α-PbO2 phase of TiO2 with 1 Gd substituting for Ti and 1 F for O per 8-formula-unit cell, relaxed to zero stress, lowest-energy configuration sampled by r2SCAN+rVV10 (remark: this method missed its lab check; the α-PbO2-type cell is partly reconstructed; these methods wrongly put other TiO2 phases below rutile; the α-PbO2-type cell's phonons weren't tested) → E − E_rutile -58.0 meV per formula unit
amorphous indium gallium oxide with an atomic In:Ga ratio of 1:5, O atom (bonded to 3 Ga; 2.61 Å from the defect) at interstitial H (charge -1; as H on metal; nearest metals Ga at 1.5 Å, Ga at 2.5 Å, In at 2.5 Å, Ga at 3.0 Å and Ga at 3.2 Å) by HSE06 on r2SCAN geometries (remark: such values missed their lab check; a learned potential made the glass; usually not the lowest form at this charge; includes a lasting rearrangement of the glass) → C_Q(¹⁷O) 6.81 MHz
reaction Ir(acac)(CO)2(g) + 12 N2O(g) → Ir(s) + 7 CO2(g) + 3/2 H2(g) + 12 N2(g) + 2 H2O(g), acac: acetylacetonate by rev-vdW-DF2 (remark: this method missed its lab check, putting depositions too far uphill) → E_elec(products) − E_elec(reactants) -28.28 eV, reaction free energy ΔG(T = 200 °C, p_i = 1 bar for each gas) -35.48 eV, reaction free energy ΔG(T = 300 °C, p_i = 1 bar for each gas) -36.80 eV, reaction free energy ΔG(T = 400 °C, p_i = 1 bar for each gas) -38.15 eV
gas-phase reaction BH2N(CH3)2 → CH3NCH2 + BH3 by CCSD(T)//PBE0-D3(BJ) (remark: not checked against measurements) → 298 K enthalpy of reaction 254.9 kJ/mol
ion-pair production in the gas phase (e + SiHFClBr → SiFClBr⁺ + H⁻ + e) by r2SCAN-D4//ωB97X-D3(BJ) (remark: not checked against measurements) → thermochemical reaction threshold ΔE(0 K) 11.20 eV
baddeleyite-type HfO2, H-F pair (H_{i}–F_{O}), 3-fold Hf-coordinated O site, mean distance 2.08 Å, total magnetic moment 0 μB for q = +2 and 1 μB for q = +1 by DD-r2SCAN (remark: one charge is never the lowest (negative U); the pair isn't bound at some charges; such values missed their lab check) → vertical photoionization energy for electron emission from charge state +1 1.87 eV
amorphous In2O3, In atom (bonded to 5 O; 3.79 Å from the defect) at interstitial H (charge -1; as H on metal; nearest metals In at 1.9 Å, In at 2.0 Å, In at 2.8 Å, In at 2.8 Å and In at 3.3 Å) by HSE06 on r2SCAN geometries (remark: such values missed their lab check, which had only other elements; a learned potential made the glass; usually not the lowest form at this charge) → quadrupole coupling constant C_Q of ¹¹⁵In 167 MHz
N,N'-dimethylacetamidinate (Me-amd) dissociation Al(Me-amd)Cl2* → AlCl2* + Me-amd* on Al/Sc-terminated Al3Sc(111), Me-amd: N,N'-dimethylacetamidinate by rev-vdW-DF2 (remark: this method puts whole depositions too far uphill; a pose with a barely broken bond is lower) → reaction energy relative to isolated adsorbed species, without coadsorbate interactions -0.08 eV
hydrogenated amorphous silicon carbonitride (a-SiCN:H, 21 at.% H, Si46N32C26H28 cell), reaction Si-N + NH3 → Si-NH2 + H-N of one molecule with one Si-N bond, one typical 1.81 Å Si–N bond, bonded neighbours: 3 N and 1 C for the target Si, 3 Si for the outgoing N, whose back-bonds lie at 113° and 121° to the bond by r2SCAN on r2SCAN+rVV10 geometries (remark: barely checked against measurements; the glass is a bond-switching model; other bonds change too; this glass's gap and easiest reactions may be those of defects; probably about 0.2 eV too low, to judge by coupled cluster on molecules; the search may have missed a lower form) → transition state energy E_TS (referenced to the free gas and pristine glass) 2.70 eV, E_TS − E(lowest state of the molecule beside the bond) 2.20 eV
amorphous indium zinc oxide with an atomic In:Zn ratio of 1:3, O atom (bonded to 1 In and 4 Zn at 2.00 to 2.22 Å), quenched, defect-free, sample ID 2 by HSE06 on r2SCAN geometries (remark: such values missed their lab check; a learned potential made the glass) → C_Q(¹⁷O) 0.67 MHz
HfO2/SiO2 on Si0.75Ge0.25(001) strained to Si, model's 13 Si atoms bonded to four O in the amorphous SiO2 on the channel's lower face in a stack by PBEsol on HSE06 geometries (remark: atoms' shifts narrowly missed their lab check; one small model of the interface; the alloy is an ordered stand-in; the frozen core made Si's shifts 12% too large in test molecules; includes this model's interface dipole) → mean initial-state Si 2p binding energy shift relative to the average in the Si0.75Ge0.25 interior 1.54 eV, minimum Si 2p binding-energy shift in the initial-state approximation, referenced to the mean line inside the Si0.75Ge0.25 0.72 eV, max ΔBE(Si 2p), initial state only, vs. the mean line inside the Si0.75Ge0.25 2.31 eV
B2 RuSi, r²SCAN geometry by r2SCAN + spin-orbit coupling + Boltzmann transport with a constant relaxation time (remark: the same calculation in r2SCAN missed its lab check on Hall coefficients for a constant mean free path; the mean Hall coefficient's sign depends on the scattering that is assumed) → ordinary Hall coefficient R_0 in the weak-field limit at 295 K (negative for electron-like carriers) -1.30 ×10⁻¹⁰ m³/C
a Si dangling bond (backed by two Si and one O) near the interface of HfSiO4 on Si(001), 0.6 Å into the Si from interface 2, the lower (001) face of Si against HfSiO4 by HSE06 (remark: one site in one model) → net spin moment, q = 0 1 Bohr magnetons, d_min of the Si atom (bond to O, q = 0) 1.652 Å, IAO charge of the Si atom, charge state 0 0.51 e, largest local magnetic moment by Hirshfeld analysis, on Si, charge state 0 0.55 Bohr magnetons
amorphous Si3N4 with 4.3 NH2 and 4.3 NH per nm², reaction Mo(CO)6 → MoC6O6(NH2)* (in which the surface's Si-N bond parts, with what it took from the surface in brackets) at a full inhibitor layer of butyltrihydroxysilane (bound by Si(nBu)(OH)3 + NH2* → SiC4H11O3* + NH3; 3.4 per nm²), 1.16 nm² cell, gas at 10 Pa by transition-state theory on rev-vdW-DF2//r2SCAN+rVV10 (remark: not checked against measurements; from a constrained structure, not a true saddle; its edge-sharing tetrahedra may be unusually reactive; one patch of a glass that a learned potential made; the slab has a lower form; with estimated vibrations) → lg(k/s⁻¹) for the reaction starting from the adsorbed state, 250 °C -30.5
electron-impact dissociative attachment of As(O)H2 gas forming AsH2 and O⁻ by r2SCAN-D4//ωB97X-D3(BJ) (remark: not checked against measurements) → thermochemical reaction threshold ΔE(0 K) 1.99 eV
SiO2(101) surface (α-cristobalite) bearing 4.9 OH/nm² as single silanols, reaction O-SiH2(NEt2)* → O-SiH2(NHEt)* + CH2=CH2 (alkene elimination; following O-H* + SiH2(NEt2)2 → O-SiH2(NEt2)* + HNEt2; the grafted Si is bonded to one O of the surface), 1.63 nm² supercell by rev-vdW-DF2//r2SCAN+rVV10 (remark: not checked against measurements) → reaction energy to the separated products 0.83 eV, reaction energy with products still adsorbed 0.90 eV, energy needed to release the adsorbed product into the gas phase -0.07 eV
a 5-atom Rh cluster on bare α-MoO3(010), unreacted with the surface by r2SCAN+rVV10 (remark: this method missed its lab check; an atom lies within the surface) → energy of the heaped or upright form less the flat-lying form -0.41 eV
amorphous indium gallium zinc oxide with an atomic ratio of In:Ga:Zn = 5:1:3, Zn atom (bonded to 4 O and 1 H; to 4 O without the defect; 1.87 Å from the defect) at interstitial H (charge -1; as H on metal; nearest metals In at 1.8 Å, Zn at 1.9 Å, In at 2.3 Å, Ga at 2.5 Å and Zn at 3.4 Å) by r2SCAN (remark: not checked against measurements; a learned potential made the glass; usually not the lowest form at this charge; without the cell's charged background, about 0.2 eV higher per unit of positive charge; with the core hole its sign may differ) → initial-state Zn 1s core-level binding energy shift relative to the Zn average in the defect-free film -0.08 eV, initial-state Zn 1s core-level shift (CLS) from the same atom's binding energy in the pristine structure 0.00 eV
interstitial hydrogen close to the interface of SiO2 with the (1-100) face of 4H-SiC, depth of 1.8 Å in amorphous SiO2 from interface 1, 1 O neighbor(s) in charge state +1, 1 O neighbor(s) in charge state -1 by r2SCAN (remark: one site in one model; shallow levels aren't counted; the H stays a proton, with its electrons on the stack's own atoms) → equilibrium defect charge at E_F − E_V = 0, referenced to the 4H-SiC valence band 1 e, most stable charge state when E_F lies at the CBM of 4H-SiC -1 e
reaction in which HF cleaves the Ge–N bond of Ge(OH)3-NH2, a model fragment of an oxidised germanium nitride surface, in an aqueous medium, microsolvated by 3 extra waters, 1 mol/L etchant, associative route by ωB97M-V/SMD//B3LYP-D4 (remark: this method missed its lab check; a structure keeps a stray imaginary mode) → gas-phase electronic contribution to ΔG‡ at 25 °C 82.6 kJ/mol, continuum solvation component of the Gibbs free energy barrier at 25 °C -29.4 kJ/mol, ZPE part of the Gibbs barrier (25 °C) -11.9 kJ/mol, thermal enthalpy contribution to the Gibbs free energy of activation at 25 °C 3.5 kJ/mol, activation entropy term −TΔS‡ at 25 °C -9.2 kJ/mol
gas-phase dissociative ionization e⁻ + WCl5(NHMe2) → WCl5⁺ + HNMe2 + 2 e⁻ by B2GP-PLYP-D3(BJ)//ωB97X-D3(BJ) (remark: not checked against measurements) → thermochemical reaction threshold ΔE(0 K) 9.85 eV
amorphous gallium zinc oxide with an atomic Ga:Zn ratio of 1:2, Ga atom (bonded to 3 O and 1 H; to 4 O without the defect; 1.76 Å from the defect) at an O vacancy holding two H (charge +2; as one H on metal and a hydroxyl; the missing O was bonded to 2 Ga and 1 Zn; nearest metals Ga at 1.8 Å, Ga at 1.9 Å, Zn at 2.3 Å, Zn at 2.7 Å and Zn at 3.6 Å) by LAK on r2SCAN geometries (remark: such values missed their lab check; a learned potential made the glass) → ⁷¹Ga quadrupolar coupling constant C_Q -32.9 MHz
W(CH3)Cl5 on W(110) by RPBE//rev-vdW-DF2 (remark: the same calculation in rev-vdW-DF2 missed its lab check; some starts fell apart, so it may be short-lived) → formation energy relative to W(s), CH4(g), HCl(g) and H2(g) -0.81 eV
H/Si(111) at a coverage of one H on every top-layer Si atom, etch step (*Si)SiF3 + HF(g) + H2O(g) → *SiH + H2O(g) + SiF4(g) (HF breaking the last Si-Si back bond, with H2O as the proton's relay), cell area 1.15 nm² by HSE06-D3(BJ)//r2SCAN+rVV10 (remark: its k-points omit Γ, so the gap may be too wide) → E_LUMO of the reacted slab (E_vac = 0, any gas product removed) -3.42 eV